Q: What does rev-vdW-DF2 give for solid Rh(C10H16)(C5Me5) (C10H16 has SMILES CC1=C(C)C(C)C(C)=C1C) (molecular crystal, space group Pbca, 8 formula units per primitive cell)?
A: The mean Rh-C bond length is 2.188 Å, the shortest intermolecular H-H contact is 2.18 Å, the shortest intermolecular C-H contact is 2.78 Å and the shortest intermolecular C-C contact is 3.65 Å.